Crystal & Space group & Case & Functional & Result \\
\hline
tetragonal FrNa$_{2}$AsS$_{4}$ & No. 121 & (100) biaxial strain, ε = +2.25% & PBEsol & lowest zone-center optical phonon frequency (negative if imaginary) 40.85 1/cm; direction-averaged optical dielectric constant 3.909; orientationally averaged refractive index in the long-wavelength limit 1.977 \\
NbFeCoSi & F-43m & - & WC & magnetic moment 0.49 μB/atom \\